Q: What does WC give for CoFe in P21/m?
A: The density of states within about 0.2 eV of the Fermi level is 0.904 states/eV per atom, the mean Fermi velocity is 3.298 10⁵ m/s, the spin polarisation near the Fermi level is -62.20 % and the largest spin moment on one atom is 2.558 μB.
Experiment gives CoFe (Pm-3m) an ordered moment of 2.8 μB (for Fe, ordered alloy, approximate, neutron diffraction and magnetization).

Q: What does PBE give for a Ti2FeS2Se2(001) slab in C2/m, monoclinic (5.2 Å film) (remark: doubtful)?
A: The density of states within about 0.2 eV of the Fermi level is 0.660 states/eV per atom.

Q: What does r2SCAN give for a (110) slab of Ti2RuCu intermetallic in P4/mmm, tetragonal (8.6 Å film)?
A: The density of states within about 0.2 eV of the Fermi level is 0.836 states/eV per atom.

Task: estimate the revPBE result for a hcp Cu(0001) slab (8.2 Å film).
Answer: density of states within about 0.2 eV of the Fermi level 0.370 states/eV per atom

Q: What does PBEsol give for a (001) thin film of Cr (about 10 Å thick) (remark: doubtful)?
A: The density of states within about 0.2 eV of the Fermi level is 1.313 states/eV per atom.

Task: estimate the PBE result for a (10-10) slab of Hf2ZrC3 (hafnium zirconium carbide) in P-3m1, trigonal (5.7 Å film).
Answer: density of states within about 0.2 eV of the Fermi level 0.675 states/eV per atom

Task: estimate the PBE result for PtAu in P-6m2.
Answer: density of states within about 0.2 eV of the Fermi level 0.493 states/eV per atom and mean Fermi velocity 7.415 10⁵ m/s

Q: What does r2SCAN give for RuIr in P4/mmm?
A: The density of states within about 0.2 eV of the Fermi level is 0.854 states/eV per atom and the mean Fermi velocity is 7.207 10⁵ m/s.

Task: estimate the PBEsol result for a (100) slab of SrCdSi3 (strontium cadmium silicide) in I4mm, tetragonal (9.3 Å film) (remark: doubtful).
Answer: density of states within about 0.2 eV of the Fermi level 0.484 states/eV per atom

Task: estimate the RPBE result for a (11-20) slab of Cu4Al3 intermetallic in R-3m, rhombohedral (6.7 Å film).
Answer: density of states within about 0.2 eV of the Fermi level 0.330 states/eV per atom

Task: estimate the r2SCAN result for a (10-10) slab of NaHg2 intermetallic in P6/mmm, hexagonal (4.5 Å film) (remark: doubtful).
Answer: density of states within about 0.2 eV of the Fermi level 0.284 states/eV per atom

Q: What does PBEsol give for a (11-20) slab of TaNbN2 (tantalum niobium nitride) in P-6m2, hexagonal (7.4 Å film)?
A: The density of states within about 0.2 eV of the Fermi level is 0.476 states/eV per atom.

Task: estimate the r2SCAN result for a (100) slab of LaSi (lanthanum silicide) in Cmcm, orthorhombic (9.2 Å film).
Answer: density of states within about 0.2 eV of the Fermi level 0.789 states/eV per atom

Q: What does PBEsol give for the (100) surface of Cu2Sb-type MnAlGe in P4/nmm (9.6 Å film)?
A: The density of states within about 0.2 eV of the Fermi level is 0.564 states/eV per atom, the spin polarisation near the Fermi level is -15.21 % and the largest spin moment on one atom is 2.519 μB.

Task: estimate the LDA result for a rock-salt CdO(001) slab (18.8 Å film).
Answer: density of states within about 0.2 eV of the Fermi level 0.214 states/eV per atom

Task: estimate the PW91 result for a (001) film of Ru2Al3 (about 7 Å thick) (remark: doubtful).
Answer: density of states within about 0.2 eV of the Fermi level 0.198 states/eV per atom

Q: What does PBE+D3(BJ) give for an isolated sheet of HfVTe4 (hafnium vanadium telluride) in P2/m, monoclinic (2 layers)?
A: The density of states within about 0.2 eV of the Fermi level is 0.496 states/eV per atom, the spin polarisation near the Fermi level is 54.35 % and the largest spin moment on one atom is 1.456 μB.

Q: What does PBE give for AuCuSn8 intermetallic in C222, orthorhombic (remark: doubtful)?
A: The density of states within about 0.2 eV of the Fermi level is 0.487 states/eV per atom.

Q: What does PBEsol give for 4H-Ag in P63/mmc?
A: The density of states within about 0.2 eV of the Fermi level is 0.264 states/eV per atom and the mean Fermi velocity is 13.94 10⁵ m/s.

Q: What does PBE give for the (010) surface of TiSi in Cmmm (8.3 Å film)?
A: The density of states within about 0.2 eV of the Fermi level is 0.848 states/eV per atom.

Q: What does WC give for VW3 intermetallic in Cmmm, orthorhombic?
A: The density of states within about 0.2 eV of the Fermi level is 0.486 states/eV per atom and the mean Fermi velocity is 6.142 10⁵ m/s.

Q: What does PBE+D3(BJ) give for an isolated sheet of ReMoS2Te2 in Cm, monoclinic (1 layer)?
A: The density of states within about 0.2 eV of the Fermi level is 0.441 states/eV per atom.

Q: What does PBEsol give for PdNiSi2 (palladium nickel silicide) in Pmn2_1, orthorhombic?
A: The density of states within about 0.2 eV of the Fermi level is 0.249 states/eV per atom.

Task: estimate the PBE result for the (001) surface of Ti3O5 in Cmcm (9.7 Å film).
Answer: density of states within about 0.2 eV of the Fermi level 0.461 states/eV per atom